## Si (silicon), Pd at a substitutional site, charge -1, spin 1/2, about C1 symmetry, nucleus: Si with 4 Si at 2.35 to 2.36 Å, 5.97 Å from the atom with the most spin
HSE06 results
remark: not the lowest state that a search found; the ground state is unsure
Voronoi atomic spin population ρ: 0.034 electrons
s-projected spin magnetization within the atom's PAW sphere: 0.004 electrons
spin-up minus spin-down p occupation in the atom's PAW sphere: 0.013 electrons
atomic d spin population ρd (PAW sphere): 0.001 electrons